1. the aqueous reaction Br2 + Al(OH)2(PH2)(H2O) → PH2Br + AlBr(OH)2(H2O), undissociated molecules at 1 mol/L in pure water, no explicit solvent: PBE0-D3(BJ)/SMD//B3LYP-D4 (remark: checked against only a few measurements) Gibbs energy of reaction at 25 °C -237.1 kJ/mol
2. titanium disilicide (TiSi2) (Cmcm, no. 63), Sb_i migration, a < c < b: PBEsol on r²SCAN geometries (remark: not checked against measurements) migration barrier (along [001]) 2.43 eV, migration barrier (within the (010) plane) 2.55 eV, upper bound on the migration barrier (in all three dimensions) 3.86 eV, solution energy at the highest saddle (against bulk Sb) 8.57 eV
3. amorphous Ga-Zn oxide (Ga:Zn = 5:1), metal with a share of the trapped electrons at an O vacancy (charge 0): HSE06 ΔSCF on r²SCAN geometries (remark: not checked against measurements; a learned potential made the glass; some sites include a lasting rearrangement of the glass) core-level Ga 2p binding-energy shift (relative to its element's mean in the defect-free film, mean over 60 sites where that is Ga) -0.41 eV, core-level Ga 2p binding-energy shift (relative to its element's mean in the defect-free film, lowest of 60 sites where that is Ga) -1.06 eV, core-level Ga 2p binding-energy shift (relative to its element's mean in the defect-free film, highest of 60 sites where that is Ga) 0.31 eV, scatter (1σ) of the core-level Ga 2p binding-energy shift (over 60 sites where that is Ga) 0.29 eV, core-level Ga 2p binding-energy shift (relative to its element's mean in the defect-free film, mean over the 50 sites where it's bonded to 3 O) -0.42 eV, core-level Ga 2p binding-energy shift (relative to its element's mean in the defect-free film, mean over the 10 sites where it's bonded to 4 O) -0.36 eV
4. a single Ge adatom on bare α-Al2O3(0001): r²SCAN+rVV10 (remark: not checked against measurements) adsorption energy from the free atom (negative if bound) -1.993 eV
5. wurtzite GaN (P63mc), Ca on Ga's site next to Ca on Ga's site, charge -1, spin 1/2, about Cs symmetry, nucleus: N with 4 Ga at 1.93 to 1.96 Å, 2.94 Å from the atom with the most spin, mean of 2 alike: hybrid DFT (HSE06) net p spin on the atom (in its PAW sphere) 0.029 electrons
6. amorphous gallium-zinc oxide (1:2 Ga:Zn), O atom (bonded to 1 Ga and 3 Zn at 1.88 to 2.13 Å), undefected host, quenched structure no. 3: HSE06 on r²SCAN geometries (remark: such values missed their lab check; a learned potential made the glass) quadrupole coupling C_Q of ¹⁷O -3.17 MHz
7. the reaction Al(CH3)2* + RhCl3* → Al(CH3)2Cl* + RhCl2* on Al/Rh-terminated RhAl(110): harmonic transition-state theory on rev-vdW-DF2 (remark: this method missed its lab check on barriers; close to its periodic image, so may depend on the cell's size; no saddle, as the path falls straight to the products) log10 of the forward rate constant in s⁻¹ (200 °C, per site at unit coverages) 11.5, log10 of the forward rate constant in s⁻¹ (300 °C, per site at unit coverages) 11.6, log10 of the forward rate constant in s⁻¹ (400 °C, per site at unit coverages) 11.6, log10 of the backward rate constant in s⁻¹ (300 °C, per site at unit coverages) 3.8
8. ZB indium phosphide, B_In-H_i complex, charge +1, atom: P with 1 H at 1.42 Å and 3 In at 2.56 Å, 1.4 Å from the defect: HSE06 ΔSCF on r²SCAN geometries (remark: such values missed their lab check, which had only other elements; one k-point can split like atoms by about 0.3 eV) core-level P 2p binding-energy shift (relative to the perfect crystal) 0.67 eV
9. the aqueous cleavage of the Si-O bond of Si(OH)3-OH by water (helped by NH3), 3 further explicit waters, etchant at 1 mol/L, associative path: r²SCAN-D4/SMD//B3LYP-D4 (remark: this method missed its lab check; the change with temperature is unreliable) log10 of the Eyring rate per bond in s⁻¹ (80 °C, 1 mol/L of etchant) 2.8
10. IGZO (InGaZnO4) (P2/m, no. 10), Zn_Ga-V_O complex, Ga and Zn ordered in rows, charge 0, spin 1/2, on the O site with 2 Ga and 2 Zn at a mean 1.99 Å, about Cs symmetry, nucleus: In with 6 O at 2.15 to 2.23 Å, 3.56 Å from the atom with the most spin, mean of 2 alike: hybrid DFT (HSE06) (remark: this charge is never the stable one; the isotropic part lacks core polarization) principal ¹¹⁵In hyperfine value (smallest in size) 62.3 MHz, principal ¹¹⁵In hyperfine value (middle in size) 62.6 MHz, principal ¹¹⁵In hyperfine value (largest in size) 66.1 MHz
11. Ge(SiH3)3–OH + H2O (aqueous Ge–O cleavage, SiGe cluster model), microsolvated by 3 additional waters, in pure water, direct adduct-free channel: B3LYP-D4/C-PCM (remark: this method missed its lab check) Gibbs energy rise at 25 °C (between the two points that set ωB97M-V's barrier) 100.1 kJ/mol
12. diamond cubic Si (Fd-3m), Au on Si's site next to Ga on Si's site, in its lowest form at each charge: DD-r²SCAN relaxation volume (charge -1, Fermi level at the valence band top) 6.1 Å³, relaxation volume (charge -1, Fermi level at the conduction band bottom) 8.8 Å³, slope of the formation energy with tensile biaxial strain in the (001) plane (charge -1, Fermi level at the valence band top, minimum over orientations) -96 meV/%, slope of the formation energy with tensile biaxial strain in the (001) plane (charge -1, Fermi level at the valence band top, maximum over orientations) -24 meV/%, slope of the formation energy with tensile strain under uniaxial stress along [110] (charge -1, Fermi level at the valence band top, minimum over orientations) -121 meV/%, slope of the formation energy with tensile strain under uniaxial stress along [110] (charge -1, Fermi level at the valence band top, maximum over orientations) 31 meV/%
13. twin boundary in TaN (WC-type, twin plane (22-43)): PBEsol + Landauer transport (remark: the same calculation in r2SCAN missed its lab check on pure metals' clean boundaries; sensitive to the cell, as the crystal has few channels; its magnetic state is unsure) specific resistance of one spin channel alone (spin up) 160 fΩ m², specific resistance of one spin channel alone (spin down) 161 fΩ m²
14. Pt on Ru's site in amorphous Ru80P20, mean over sites: RPBE on r²SCAN geometries (remark: the same calculation in r2SCAN missed its lab check; a learned potential made the glass; sites were chosen for an easy hop of the host's atom) activation energy of the vacancy hop relative to Ru's own (barrier difference less binding) -0.22 eV
15. 3C-silicon carbide, C_Si-V_Si complex, 3C polytype, charge -1, spin 3/2, about Cs symmetry, nucleus: C with 1 C at 1.67 Å and 3 Si at 1.91 to 1.93 Å, 2.55 Å from the atom with the most spin: hybrid DFT (HSE06) principal ¹³C hyperfine value (smallest in size) 14.2 MHz, principal ¹³C hyperfine value (middle in size) 14.2 MHz, principal ¹³C hyperfine value (largest in size) 19.0 MHz, core-polarization part of the isotropic ¹³C hyperfine coupling -1.29 MHz
16. amorphous phase of In-Ga-Zn-O with 2:1:1 cation stoichiometry, O atom (bonded to 2 In and 1 Ga; 3.89 Å from the defect) at an O vacancy with one H 2.6 Å away (charge -1; as H on metal; the missing O was bonded to 3 In; the metals nearest to the vacant site are In at 1.7 Å, In at 1.8 Å, In at 2.3 Å, In at 3.1 Å and Ga at 3.4 Å): LAK on r²SCAN geometries (remark: such values missed their lab check; a learned potential made the glass; it may ionize in a larger cell; metals trap two of the electrons, and in HSE06 such forms are almost never as stable as charge +1) quadrupole coupling C_Q of ¹⁷O 3.29 MHz
17. cubic scandium oxide (Ia-3, no. 206), N_O center, spin magnetic moments of 1 and 0 μB in charge states 0 and -1, respectively: DD-r²SCAN (remark: such values missed their lab check) relaxation energy (charge 0, from the geometry of charge -1) 1.18 eV, Huang Rhys factor (charge 0, from the geometry of charge -1) 21, effective phonon energy (charge 0, along the 0/-1 configuration coordinate) 51 meV, relaxation energy (charge -1, from the geometry of charge 0) 1.23 eV, Huang Rhys factor (charge -1, from the geometry of charge 0) 20, effective phonon energy (charge -1, along the 0/-1 configuration coordinate) 55 meV
18. MgZnSe2 (P-4m2), interstitial Ar, an ordered alloy: r²SCAN+rVV10 with HSE06 band edges (remark: the carriers may be the host's own; a lower state may be missing; the host's gap may be too narrow) transition level above valence band (+2/0) 0.66 eV, transition level below conduction band (+2/0) 2.28 eV
19. Cu replacing Co at the Σ9 (221) symmetric tilt grain boundary about [1-10] in fluorite-type CoSi2, 1.27 nm² per solute atom: DFT-PBEsol (remark: not checked against measurements) segregation energy from a substitutional site in bulk CoSi2 (negative if bound) (most stable site) -0.07 eV
20. vapor-phase oxidative addition (OA) step Rh(CH2CHCH2)(CO)2 + SiH4 → RhH(CH2CHCH2)(SiH3)(CO)2: ωB97X-D3(BJ) reaction entropy at 298 K and 1 bar -141.7 J/(mol K), zero-point contribution to the reaction enthalpy 9.1 kJ/mol
21. hydroxylated monoclinic ZrO2(001), with 7.5 bridging OH per nm², loss peak (mostly the O-H stretch of hydrogen-bonded OH bonded to two Zr) in the infrared difference spectrum (after less before, reacting groups only, field normal to the surface, 20 cm-1 line width) of the step O-H* + HfCl4 → O-HfCl3* + HCl, 1.1 nm² cell: r²SCAN+rVV10 (remark: not checked against measurements; the product may have lower forms) infrared intensity lost (per cell, as that of one line of the same height) 9.3 km/mol
22. ZrSiO4 with an amorphous structure, reaction Si-O + H2 → Si-H + H-O of one molecule with one Si-O bond, minimum encountered when sampling such bonds: rev-vdW-DF2 on r²SCAN+rVV10 geometries (remark: barely checked against measurements; a learned potential made the glass; probably about 0.2 eV too low, to judge by coupled cluster on molecules; the search is unsure in glasses with a metal; the attacked bond doesn't fully break) transition-state energy (relative to the free gas and the empty glass) 1.36 eV
23. Hf(CH3)2* → Hf(CH2)(CH3)* + H* on Si-terminated HfSi(210) (b < c < a): RPBE//rev-vdW-DF2 (remark: this method puts whole depositions too far uphill) reaction energy (each species adsorbed separately) 0.70 eV
24. HfO2 (Pca21), N on O's site next to N on O's site, charge +3, spin 1/2, on the O site with 3 Hf at a mean 2.10 Å and the O site with 4 Hf at a mean 2.18 Å, about C1 symmetry, nucleus: Hf with 6 O at 1.96 to 2.35 Å and 2 N at 2.21 to 2.70 Å, 2.7 Å from the atom with the most spin: DD-PBE0 on HSE06 geometries (remark: the electron may be partly the host's own; the isotropic part lacks core polarization) isotropic ¹⁷⁷Hf hyperfine coupling a 68.1 MHz, axial ¹⁷⁷Hf hyperfine coupling b (A∥ = a + 2b) 6.95 MHz